At the MEAM (force field) level, rhombohedral Fe7Cr6 (R-3m) (+1% biaxial strain in the (0001) plane) shows an energy difference ΔE with respect to the unstrained lattice of 2.312 meV atom⁻¹ and a ⟨σ_∥⟩ (tension positive) of 2.985 GPa.
At the GFN1-xTB (tight binding) level, orthorhombic CoNiSi4 (Pmmn) (-3% biaxial strain in the (100) plane) (remark: doubtful: it relaxed to a cell whose proportions differ from the given one's by over 8%) shows an energy difference ΔE with respect to the unstrained lattice of 14.06 meV atom⁻¹ and a ⟨σ_∥⟩ (tension positive) of -5.887 GPa.
According to CHGNet 0.3.0 (machine-learned potential), AlGa3O6 (R3) (+3% biaxial strain in the (0001) plane, other dimensions held) has an energy difference ΔE with respect to the unstrained lattice of 24.57 meV atom⁻¹ and a ⟨σ_∥⟩ (tension positive) of 12.45 GPa.
According to MACE-MPA-0 (machine-learned potential), WMoPd4 (P4/mmm) (+4.5% shear strain between [001] and [110]) has an energy difference ΔE with respect to the unstrained lattice of 10.19 meV atom⁻¹ and a shearing stress of 4.732 GPa.
According to HSE06 hybrid DFT, Ba2BiTaO6 (C2/m) (+3% biaxial strain in the (010) plane, other dimensions held) (remark: doubtful: two programs disagree under PBEsol) has an energy difference ΔE with respect to the unstrained lattice of 25.12 meV atom⁻¹.
At the PET-OMat-S (machine-learned potential) level, Cr3Si-type Nb3Si (-0.75% biaxial strain in the (001) plane) shows an energy difference ΔE with respect to the unstrained lattice of 1.048 meV atom⁻¹ and a ⟨σ_∥⟩ (tension positive) of -1.464 GPa.
At the HSE06+D3(BJ) level, monoclinic ZrSnSSe3 (Cm) (+1.6% biaxial strain in the (100) plane, other dimensions held) shows an energy difference ΔE with respect to the unstrained lattice of 5.411 meV atom⁻¹ and a ⟨σ_∥⟩ (tension positive) of 2.169 GPa.
At the r2SCAN meta-GGA level, C40 chromium disilicide (-0.75% biaxial strain in the (0001) plane) shows an energy difference ΔE with respect to the unstrained lattice of 1.962 meV atom⁻¹ and a ⟨σ_∥⟩ (tension positive) of -3.671 GPa.
At the r2SCAN meta-GGA level, monoclinic PdCoNiAuIn6 (Pm) (-3% biaxial strain in the (001) plane) (remark: doubtful) shows an energy difference ΔE with respect to the unstrained lattice of 19.79 meV atom⁻¹.
At the GGA-PBEsol level, monoclinic Bi3As5Te6 (Pm) (-2% biaxial strain in the (001) plane) shows an energy difference ΔE with respect to the unstrained lattice of 5.961 meV atom⁻¹ and a ⟨σ_∥⟩ (tension positive) of -1.681 GPa.
At the GGA-PBEsol level, Ti3Pt4Bi4 (I-42m) (+2% biaxial strain in the (100) plane) shows an energy difference ΔE with respect to the unstrained lattice of 6.703 meV atom⁻¹ and a ⟨σ_∥⟩ (tension positive) of 2.433 GPa.
At the r²SCAN+D3(BJ) level, tetragonal AgCu3Zn4 (P4/mmm) (+0.75% uniaxial strain along [001]) (remark: doubtful: the k-mesh, or the interpolation on it, may be too coarse) shows an energy difference ΔE with respect to the unstrained lattice of 0.169 meV atom⁻¹ and a uniaxial tensile stress (negative in compression) of 0.472 GPa.